Computed values

With r²SCAN, we obtain for an O atom (bonded to 3 In and 1 Ga; 3.01 Å from the defect) at an O vacancy holding one H (charge +1; as H on metal; the missing O was bonded to 4 In; nearest metals In at 2.2 Å, In at 2.3 Å, In at 2.5 Å, In at 2.5 Å and Ga at 3.5 Å) in low-density a-InGaZnO₄ model with ρ = 5.53 g·cm⁻³ (remark: such values missed their lab check; a learned potential made the glass) a C_Q(¹⁷O) of -2.78 MHz and an asymmetry parameter η of the electric field gradient tensor of 0.88.